Computed values

[ωB97X-D3(BJ)] reactant complex of the gas-phase protolysis MoHCp2(OH) + H2O → MoCp2(OH)2 + H2, multiplicity = 1: Mo-H distance (bond that the reaction breaks) = 1.66 Å, Mo-H Mayer bond order (bond that the reaction breaks) = 0.84, H-O distance (bond that the reaction breaks) = 0.99 Å, H-O Mayer bond order (bond that the reaction breaks) = 0.96, Mo-O distance (bond that the reaction forms) = 3.82 Å, Mo-O Mayer bond order (bond that the reaction forms) = 0.03